trigonal TiZrS2Se2 (space group P-3m1), phosphorus atom occupying a selenium lattice site, x_P = 25%
functional: LDA
density of states within about 0.4 eV of the Fermi energy: 0.320 states/eV per atom

monoclinic Zn3Cd2O5 (space group Cm), nitrogen atom occupying an oxygen lattice site (site 2 of 5), 1 out of 15
functional: PBE
substitution energy E_sub: 4.46 eV